{"compound": "KCa4(BO3)3", "space_group": "Ama2", "method": "r2SCAN", "largest longitudinal e [C/m²]": 0.29, "largest longitudinal d [pC/N]": 2.7, "largest shear d [pC/N]": 6.4, "size of hydrostatic d [pC/N]": 0.6, "largest longitudinal g [mV m/N]": 16.5, "largest thickness coupling k2 [%]": 0.3}
{"compound": "alpha-LiAlSiO4", "space_group": "No. 146", "method": "r2SCAN", "largest longitudinal e [C/m²]": 0.13, "largest longitudinal d [pC/N]": 0.8, "largest shear d [pC/N]": 1.2, "size of hydrostatic d [pC/N]": 0.0, "largest longitudinal g [mV m/N]": 16.1, "largest thickness coupling k2 [%]": 0.2}
{"compound": "tetragonal AgPN2", "space_group": "No. 122", "method": "r2SCAN", "largest longitudinal e [C/m²]": 0.25, "largest longitudinal d [pC/N]": 1.3, "largest shear d [pC/N]": 2.5, "size of hydrostatic d [pC/N]": 0.0, "largest longitudinal g [mV m/N]": 12.7, "largest thickness coupling k2 [%]": 0.2}
{"compound": "ZnRuTaO6", "space_group": "P42nm", "method": "r2SCAN and HSE06", "largest longitudinal e [C/m²]": 0.61, "largest longitudinal d [pC/N]": 3.4, "largest shear d [pC/N]": 6.2, "size of hydrostatic d [pC/N]": 2.5, "largest longitudinal g [mV m/N]": 11.2, "largest thickness coupling k2 [%]": 0.4}
{"compound": "hexagonal Dy3NiGaS7", "space_group": "No. 173", "method": "r2SCAN and HSE06", "largest longitudinal e [C/m²]": 0.90, "largest longitudinal d [pC/N]": 10.6, "largest shear d [pC/N]": 11.5, "size of hydrostatic d [pC/N]": 3.8, "largest longitudinal g [mV m/N]": 74.4, "largest thickness coupling k2 [%]": 5.0}
{"compound": "rhombohedral MgMnS2", "space_group": "No. 160", "method": "r2SCAN and HSE06", "largest longitudinal e [C/m²]": 0.27, "largest longitudinal d [pC/N]": 4.8, "largest shear d [pC/N]": 8.4, "size of hydrostatic d [pC/N]": 0.1, "largest longitudinal g [mV m/N]": 76.4, "largest thickness coupling k2 [%]": 1.2}
{"compound": "GaVO4", "space_group": "I-4", "method": "r2SCAN", "largest longitudinal e [C/m²]": 0.26, "size of hydrostatic d [pC/N]": 0.0, "largest thickness coupling k2 [%]": 5.7, "largest shear thickness coupling k2 [%]": 10.7, "largest clamped film e31f [C/m²]": 0.41, "largest harvesting figure [GPa]": 3.4}
{"compound": "tetragonal CrTaNbO6", "space_group": "No. 102", "method": "PBEsol+U", "largest longitudinal e [C/m²]": 0.42, "largest longitudinal d [pC/N]": 1.8, "largest shear d [pC/N]": 2.0, "size of hydrostatic d [pC/N]": 0.2, "largest longitudinal g [mV m/N]": 8.0, "largest thickness coupling k2 [%]": 0.2}
{"compound": "tetragonal CdZnSi2As4", "space_group": "No. 82", "method": "r2SCAN", "largest longitudinal e [C/m²]": 0.04, "largest longitudinal d [pC/N]": 0.4, "largest shear d [pC/N]": 2.9, "size of hydrostatic d [pC/N]": 0.0, "largest longitudinal g [mV m/N]": 3.1, "largest thickness coupling k2 [%]": 0.0}
{"compound": "trigonal BaPdTeO6", "space_group": "No. 149", "method": "r2SCAN", "largest longitudinal e [C/m²]": 0.34, "largest longitudinal d [pC/N]": 4.2, "largest shear d [pC/N]": 9.1, "size of hydrostatic d [pC/N]": 0.0, "largest longitudinal g [mV m/N]": 40.7, "largest thickness coupling k2 [%]": 0.6}
{"compound": "PdSeS", "space_group": "P212121", "method": "r2SCAN+rVV10 and r2SCAN", "largest longitudinal e [C/m²]": 0.01, "largest longitudinal d [pC/N]": 0.4, "largest shear d [pC/N]": 1.0, "size of hydrostatic d [pC/N]": 0.0, "largest longitudinal g [mV m/N]": 3.1, "largest thickness coupling k2 [%]": 0.0}
{"compound": "CoAsS", "space_group": "P213", "method": "r2SCAN", "largest longitudinal e [C/m²]": 0.15, "largest longitudinal d [pC/N]": 0.7, "largest shear d [pC/N]": 1.2, "size of hydrostatic d [pC/N]": 0.0, "largest longitudinal g [mV m/N]": 3.5, "largest thickness coupling k2 [%]": 0.0}
{"compound": "tetragonal AgInGeS4", "space_group": "No. 82", "method": "r2SCAN+rVV10 and r2SCAN", "largest longitudinal e [C/m²]": 0.30, "largest longitudinal d [pC/N]": 8.2, "largest shear d [pC/N]": 22.7, "size of hydrostatic d [pC/N]": 0.0, "largest longitudinal g [mV m/N]": 99.0, "largest thickness coupling k2 [%]": 1.8}
{"compound": "Cu6NbVSe8", "space_group": "P-42m", "method": "r2SCAN", "largest longitudinal e [C/m²]": 0.14, "largest longitudinal d [pC/N]": 3.4, "largest shear d [pC/N]": 6.0, "size of hydrostatic d [pC/N]": 0.0, "largest longitudinal g [mV m/N]": 50.0, "largest thickness coupling k2 [%]": 0.4}
{"compound": "orthorhombic CdZn4Se4S", "space_group": "No. 44", "method": "r2SCAN", "largest longitudinal e [C/m²]": 0.09, "largest longitudinal d [pC/N]": 1.2, "largest shear d [pC/N]": 2.3, "size of hydrostatic d [pC/N]": 0.1, "largest longitudinal g [mV m/N]": 14.7, "largest thickness coupling k2 [%]": 0.1}
{"compound": "Na2CdGe2S6", "space_group": "Cc", "method": "r2SCAN", "largest longitudinal e [C/m²]": 0.37, "largest longitudinal d [pC/N]": 16.6, "largest shear d [pC/N]": 28.0, "size of hydrostatic d [pC/N]": 3.8, "largest longitudinal g [mV m/N]": 196, "largest thickness coupling k2 [%]": 4.0}
{"compound": "tetragonal cesium tetraphenylborate", "space_group": "No. 121", "method": "r2SCAN+rVV10 and r2SCAN", "largest longitudinal e [C/m²]": 0.03, "size of hydrostatic d [pC/N]": 0.0, "largest thickness coupling k2 [%]": 0.3, "largest clamped film e31f [C/m²]": 0.05, "largest harvesting figure [GPa]": 0.11}
{"compound": "HgCdTe2", "space_group": "Pmn21", "method": "r2SCAN+rVV10 and r2SCAN", "largest longitudinal e [C/m²]": 0.09, "largest longitudinal d [pC/N]": 3.0, "largest shear d [pC/N]": 6.5, "size of hydrostatic d [pC/N]": 1.3, "largest longitudinal g [mV m/N]": 22.0, "largest thickness coupling k2 [%]": 0.1}
{"compound": "orthorhombic TiVO4", "space_group": "No. 31", "method": "r2SCAN+U and HSE06", "largest longitudinal e [C/m²]": 0.82, "largest longitudinal d [pC/N]": 7.7, "largest shear d [pC/N]": 18.8, "size of hydrostatic d [pC/N]": 1.7, "largest longitudinal g [mV m/N]": 32.8, "largest thickness coupling k2 [%]": 1.3}
{"compound": "tetragonal ZnBeSe2", "space_group": "No. 122", "method": "r2SCAN", "largest longitudinal e [C/m²]": 0.11, "largest longitudinal d [pC/N]": 1.0, "largest shear d [pC/N]": 2.1, "size of hydrostatic d [pC/N]": 0.0, "largest longitudinal g [mV m/N]": 12.7, "largest thickness coupling k2 [%]": 0.1}
{"compound": "Cu2MgSnTe4", "space_group": "I-42m", "method": "r2SCAN+rVV10 and r2SCAN", "largest longitudinal e [C/m²]": 0.05, "largest longitudinal d [pC/N]": 1.0, "largest shear d [pC/N]": 2.6, "size of hydrostatic d [pC/N]": 0.0, "largest longitudinal g [mV m/N]": 8.1, "largest thickness coupling k2 [%]": 0.0}
{"compound": "triclinic Fe3(SO4)2(OH)5·2H2O", "space_group": "No. 1", "method": "r2SCAN+U+rVV10 and HSE06", "largest longitudinal e [C/m²]": 0.52, "largest longitudinal d [pC/N]": 10.1, "largest shear d [pC/N]": 13.4, "size of hydrostatic d [pC/N]": 7.9, "largest longitudinal g [mV m/N]": 135, "largest thickness coupling k2 [%]": 6.4}
{"compound": "tetragonal GaMoO4", "space_group": "No. 109", "method": "r2SCAN+U and HSE06", "largest longitudinal e [C/m²]": 2.25, "largest longitudinal d [pC/N]": 7.4, "largest shear d [pC/N]": 6.8, "size of hydrostatic d [pC/N]": 4.7, "largest longitudinal g [mV m/N]": 41.4, "largest thickness coupling k2 [%]": 7.9}
{"compound": "orthorhombic BaCuF4", "space_group": "No. 36", "method": "r2SCAN and HSE06", "largest longitudinal e [C/m²]": 0.59, "largest longitudinal d [pC/N]": 8.3, "largest shear d [pC/N]": 22.8, "size of hydrostatic d [pC/N]": 2.9, "largest longitudinal g [mV m/N]": 84.0, "largest thickness coupling k2 [%]": 3.4}